the gas-phase abstraction Ir(EtCp)(chd) + OH → Ir(cyclo[CH2CHCHCHCHCH])(EtCp) + H2O, chd: 1,3-cyclohexadiene by ωB97M-V//ωB97X-D3(BJ) (remark: this method missed its lab check on transition metals' reaction enthalpies) -> H(products) − H(reactants) at 298 K -112.6 kJ mol⁻¹, ΔG<sub>r</sub> at 1 bar and 100 °C -121.1 kJ mol⁻¹, ΔG<sub>r</sub> at 1 bar and 200 °C -123.6 kJ mol⁻¹, ΔG<sub>r</sub> at 1 bar and 300 °C -126.2 kJ mol⁻¹, ΔG<sub>r</sub> at 1 bar and 400 °C -128.8 kJ mol⁻¹
gas-phase reaction InI3 + HF → InFI2 + HI by PBE0-D3(BJ) (remark: not checked against measurements) -> molar enthalpy of reaction, Δ_rH_m, at 298 K 90.4 kJ mol⁻¹, reaction entropy at a temperature of 298 K and a pressure of 1 bar 19 J/(mol K)
the gas-phase reaction LaF3 + H2O → LaF2(OH) + HF by ωB97M(2)//PBE0-D3(BJ) (remark: not checked against measurements) -> molar enthalpy of reaction, Δ_rH_m, at 298 K 59.9 kJ mol⁻¹
gas-phase reaction WH2Cp2 → WH2Cp + Cp by rev-vdW-DF2//PBE0-D3(BJ) (remark: not checked against measurements; a ground state's spin is unsure) -> 298 K enthalpy of reaction 543.5 kJ mol⁻¹